Computed values

PBEsol predicts that a neutral W-on-Se antisite in a sheet of WSeTe (36-atom cell, from the pure elements) (remark: doubtful) has a ΔE$_{f}$ of 6.1 eV. SevenNet-l3i5 (machine-learned potential) gives a neutral Zr-site vacancy in Ba$_{2}$ZrTiO$_{6}$ (Fm$\bar{3}$m) (40-atom cell, from the pure elements) a ΔE$_{f}$ of 14.4 eV. PBEsol gives a neutral Ge vacancy in SnGeSi6 (P-42m) (32-atom cell, from the pure elements) a ΔE$_{f}$ of 2.5 eV. PET-OMAD-S (machine-learned potential) predicts that a neutral Ta-site vacancy in HfTaC$_{2}$ (R$\bar{3}$m) (32-atom cell, from the pure elements) has a ΔE$_{f}$ of 6.1 eV. PBEsol predicts that a neutral H interstitial in Hg$_{2}$Zn$_{3}$S$_{5}$ (P1) (30-atom cell, from the pure elements) (remark: doubtful) has a ΔE$_{f}$ of 1.8 eV. PET-OMAD-S (machine-learned potential) gives a neutral P antisite on the As site (next to 4 In) in In$_{5}$AlP$_{4}$As$_{2}$ (P3m1) (36-atom cell, from the pure elements) a ΔE$_{f}$ of -0.1 eV. PBE predicts that a neutral Cu antisite on the Ga site in Cu$_{3}$Ga (P6$_{3}$/mmc) (24-atom cell, Ga-rich) has a ΔE$_{f}$ of 0.6 eV. r2SCAN predicts that a neutral Si antisite on the Ge site (site 1 of 6) in Ge$_{3}$Si$_{4}$ (P1) (28-atom cell, Si-rich) has a ΔE$_{f}$ of 0.0 eV. LDA gives a neutral O vacancy (next to 1 Sc and 2 Sn) in Sc4SnO8 (C2/m) (26-atom cell, from the pure elements) (remark: doubtful: it includes the strain energy of another functional's geometry) a ΔE$_{f}$ of 5.1 eV. revPBE predicts that a neutral Cr-site vacancy in CrTiS$_{4}$ (Cmmm) (24-atom cell, from the pure elements) (remark: doubtful: it includes the strain energy of another functional's geometry) has a ΔE$_{f}$ of 4.0 eV. PBE predicts that a neutral B interstitial in TiZr$_{2}$N$_{3}$ (P$\bar{3}$m1) (24-atom cell, from the pure elements) has a ΔE$_{f}$ of 4.2 eV. PET-OMat-S (machine-learned potential) gives a neutral He interstitial in Sc$_{2}$BC$_{2}$ (I4/mmm) (25-atom cell, from the pure elements) a ΔE$_{f}$ of 2.1 eV. PBE predicts that a neutral H interstitial in GaAlNAs (P3m1) (36-atom cell, from the pure elements) has a ΔE$_{f}$ of 0.0 eV. PET-OMat-S (machine-learned potential) gives a neutral C-site vacancy (site 2 of 4) in Sn$_{2}$Si$_{3}$C$_{4}$Ge (Cm) (30-atom cell, from the pure elements) a ΔE$_{f}$ of 1.0 eV. PBEsol predicts that a neutral In-site vacancy in InGaPAs (P3m1) (36-atom cell, from the pure elements) has a ΔE$_{f}$ of 2.3 eV. r2SCAN+rVV10 predicts that a neutral Li interstitial in Ge$_{2}$SbAlTe$_{5}$ (P3m1) (36-atom cell, from the pure elements) (remark: doubtful: it includes the strain energy of another functional's geometry) has a ΔE$_{f}$ of -1.1 eV.